## otherwise clean GaAs(111)A (2×2), reaction C(CH3)3* → H* + CH2C(CH3)2(g) (β-hydride elimination; the group's β H atom goes to a surface As atom that is bonded to its site) at two bonded surface atoms (Ga-C(CH3)3 and bare As), cell cross-section 1.66 nm² parallel to the surface
RPBE//r2SCAN+rVV10 results
remark: not checked against measurements
reaction energy with products at infinite separation: 1.15 eV
ΔE_rxn (adsorbed products, before desorption): 1.71 eV
energy required to desorb the gaseous product: -0.55 eV